Calculated properties

gaseous HfCp(OH)3⁺, doublet, cation of: (cyclopentadienyl)trihydroxohafnium; ωB97X-D3(BJ); highest Hirshfeld spin population of any OH ligand 0.04